Computed values

We ran HSE06 on r2SCAN geometries on a Ga atom (bonded to 5 O at 1.86 to 2.07 Å) in amorphous InGaZnO<sub>4</sub> quenched at 3 K/ps (melt-quench model no. 4, without defects) (remark: such values missed their lab check; a learned potential made the glass) and found that its C_Q (e²qQ/h) of ⁷¹Ga is -18.9 MHz.
When the reaction O-SiMe3* + H → O-SiMe2(CH2)* + H2 (hydrogen abstraction by a radical; following O-H* + SiMe3(NMe2) → O-SiMe3* + HNMe2; the grafted Si is bonded to one O of the surface) on α-cristobalite SiO<sub>2</sub>(101) with single silanols (one OH per surface Si) at 4.9 per nm² (lateral cell area of 1.63 nm²) is calculated with transition-state theory on r2SCAN+rVV10 (remark: not checked against measurements), the log10 of the gas-surface reaction rate in s⁻¹ per free site at a reactant gas pressure of 1 Torr and 100 °C is 3.7, the log10 of the gas-surface reaction rate in s⁻¹ per free site at a reactant gas pressure of 1 Torr and 200 °C is 4.1, the log10 of the gas-surface reaction rate in s⁻¹ per free site at a reactant gas pressure of 1 Torr and 300 °C is 4.3 and the log10 of the gas-surface reaction rate in s⁻¹ per free site at a reactant gas pressure of 1 Torr and 400 °C is 4.5.